1. ZrO2 with the monoclinic P21/c structure and dual cation substitution by La (6.25%) and Ta (6.25%), on a (001) polar-phase template at +2% epitaxial strain, in its own energetically favored orientation, one Zr28La2Ta2O64 quasirandom configuration: r²SCAN+rVV10 mean BEC of La 4.34 e, mean BEC of Zr 5.32 e, mean BEC of Ta 6.34 e, mean BEC of O -2.66 e
2. β-trisilicon tetranitride, interstitial silicon (Si_i), spin state with total moment 0 μB for defect charge 0 and 1 μB for defect charge -1: DFT-r2SCAN (remark: the spin is unsure; a lower electronic state was found; one vibration describes it poorly; such barriers missed their lab check, and real ones can be far lower) Marcus barrier for electron capture in charge state 0 0.02 eV, Marcus barrier for hole capture in charge state -1 0.75 eV
3. AlCu3 (space group Pmmn), interstitial copper (Cu_i), two copper atoms sharing one Cu site, aligned roughly along ⟨10-1⟩, axes chosen so that a < b: RPBE + dilute-defect thermodynamics with r²SCAN vibrations (remark: not checked against measurements) log₁₀ of the thermal-equilibrium defect concentration per lattice site at 400 °C at exact stoichiometry -17.5, log10 ceq (per lattice site) at 400 °C, Al-rich by 0.2 at.% -17.6, log10 ceq (per lattice site) at 400 °C, Cu-rich by 0.2 at.% -17.5
4. adsorbed HCN on Si/Ti-terminated Ti5Si3(0001): detailed balance with unit sticking on RPBE//rev-vdW-DF2 (remark: the same calculation in rev-vdW-DF2 missed its lab check on binding energies; its magnetic state may differ from rev-vdW-DF2's; the program warned about an electronic state) log10 of the rate constant for desorption in s⁻¹ at 200 °C -16.5, log10 of the rate constant for desorption in s⁻¹ at 300 °C -10.6, log10 of the rate constant for desorption in s⁻¹ at 400 °C -6.5
5. bare W(110) against amorphous Si3N4 having 4.3 NH2 and 4.3 NH sites per nm², initial uptake of Mo(CO)6 after the inhibitor benzaldehyde (100 Pa; a layer with a one-molecule gap in each cell wherever it stays), gas-phase precursor at a pressure of 10 Pa: transition-state theory on optB88-vdW//r²SCAN+rVV10 (no better than guessing on published processes) (remark: r2SCAN+rVV10 missed its lab check on sticking probabilities; first steps on ideal surfaces, not a film's selectivity; one patch of a glass that a learned potential made; the slab has a lower form; this approach missed its lab check on selectivity; uptake on W(110) may be too high) log10 of the relative uptake rate on W(110) versus Si3N4 at 150 °C 10.4, log10 of the relative uptake rate on W(110) versus Si3N4 at 250 °C 9.2, log10 of the relative uptake rate on W(110) versus Si3N4 at 350 °C 8.4
6. Al(CH3CH(CH2)CH3)(iPr-amd) adsorbed on Al/Ni-terminated NiAl(110), iPr-amd: N,N'-diisopropylacetamidinate: rev-vdW-DF2 (remark: this method missed its lab check) E_f (vs. Al(s), CH4(g), NH3(g), H2(g)) 6.43 eV
7. O2CH⁻ formation from Mo(O2CH)3 by gas-phase DEA with loss of neutral Mo(O2CH)2: B2GP-PLYP-D3(BJ)//ωB97X-D3(BJ) (remark: not checked against measurements) reaction threshold energy from thermochemistry at 0 K 0.67 eV
8. reaction (Cp)* → cyclo[CCHCHCHCH]* + H* on Si-terminated CoSi2(111) precovered with 16.1 Si per nm², in-plane cell area 1.12 nm²: harmonic transition-state theory on optB88-vdW//rev-vdW-DF2 (remark: the same calculation in rev-vdW-DF2 missed its lab check on clean surfaces' barriers; the barrier may be too high, as the path starts above the reactants' lowest state) log10 of the forward rate coefficient in s⁻¹ at 200 °C -1.1, log10 of the forward rate coefficient in s⁻¹ at 300 °C 1.5, log10 of the forward rate coefficient in s⁻¹ at 400 °C 3.4, log10(k_rev/s⁻¹) at 300 °C, per site at unit coverages 2.2